DFT results

Compound & Symmetry & Case & Functional & Remark & Result \\
\hline
Co3 Fe1 Mn1 Pt3 & P4mm, No. 99 & - & r²SCAN & - & DOS within ~0.2 eV of E_F 0.782 states/eV per atom; DOS spin polarization near E_F -56.33 %; highest spin magnetic moment among all atomic sites 3.592 μ_B \\
Ni3 Pd1 Si4 & Pm, No. 6 & (001) biaxial strain, ε = +1.5% & r²SCAN & - & DOS within ~0.2 eV of E_F 0.242 states/eV per atom \\
C16 Al₂Cu & - & (001) biaxial strain, ε = +2% & optB86b-vdW & doubtful: the k-mesh, or the interpolation on it, may be too coarse & DOS within ~0.2 eV of E_F 0.325 states/eV per atom \\
niobium monophosphide & P6̄m2, No. 187 & - & WC & - & DOS within ~0.2 eV of E_F 0.256 states/eV per atom; Fermi-surface average of v_F 3.110 10⁵ m/s \\
C4 Hf3 N1 Zr2 & Cm, No. 8 & - & GGA-PBE & - & DOS within ~0.2 eV of E_F 0.157 states/eV per atom \\
ordered Sn₀.₂₅Si₀.₂₅Ge₀.₅ & P4̄m2, No. 115 & - & GGA-PBEsol & doubtful & DOS within ~0.2 eV of E_F 0.029 states/eV per atom \\
C1 Ru1 Zr1 & P6̄2m, No. 189 & (112̄0) biaxial strain, ε = +1.2% & BLYP & - & DOS within ~0.2 eV of E_F 0.492 states/eV per atom; strain energy per atom 4.408 meV/atom; average in-plane normal stress (+ tensile, − compressive) 4.319 GPa \\
Al1 Co1 Cu2 & P4mm, No. 99 & - & SCAN & - & DOS within ~0.2 eV of E_F 0.460 states/eV per atom; Fermi-surface average of v_F 4.846 10⁵ m/s; DOS spin polarization near E_F -29.56 %; highest spin magnetic moment among all atomic sites 1.134 μ_B \\
Ag2 In1 & Cm, No. 8 & (001) biaxial strain, ε = +2.4% & LAK & - & DOS within ~0.2 eV of E_F 0.227 states/eV per atom \\
NbTaMo2 & Fm-3m & -2% biaxial strain in the (001) plane & GGA-PBEsol & - & DOS within ~0.2 eV of E_F 0.569 states/eV per atom; strain energy per atom 19.42 meV/atom; average in-plane normal stress (+ tensile, − compressive) -9.226 GPa \\
IrNiSi2 & Pmm2 & +2% biaxial strain in the (001) plane & r²SCAN & - & DOS within ~0.2 eV of E_F 0.283 states/eV per atom; Fermi-surface average of v_F 5.495 10⁵ m/s \\
indium metal & P6₃/mmc, No. 194 & - & GGA-PBEsol & - & DOS within ~0.2 eV of E_F 0.448 states/eV per atom \\